Simulation summary

A Ru atom (bonded to 4 O, and to As of the surface) of intact adsorbed RuO4 on bare, unpassivated (110) In0.5Ga0.5As (0.69 nm⁻² coverage) was studied in HSE06 ΔSCF on r2SCAN+rVV10 geometries (remark: its lab check passed, but had no case like this; the alloy is an ordered stand-in; its calibration, in a metal, may not carry over; a bond of the surface opens; less sure, as electrons probably drifted into a level that the hole pulls down; less sure for a transition metal in a compound), where its Ru 3d5/2 binding energy (referenced to the vacuum level of the adsorbate-free surface, calibrated to one measured line) equals 288.94 eV. Within PBEsol ΔSCF on r2SCAN+rVV10 geometries, a surface Ru atom (bonded to 6 Al and 4 Ru, and to 2 C and Co of the adsorbate; 0.2 Å above the adsorbate-free surface's top heavy atom; one of 2 alike) beside intact adsorbed CoCp2 on bare, unpassivated (110) RuAl (1.00 nm⁻² coverage) (remark: its lab check passed, but had no case like this; partly dissociated, with a bond stretched by over 18%; may be in another magnetic state; its calibration, in a metal, may not carry over; at best metastable, as a reacted form is lower) is found to have a Ru 3d5/2 binding energy (referenced to the Fermi level, calibrated to one measured line) of 279.03 eV.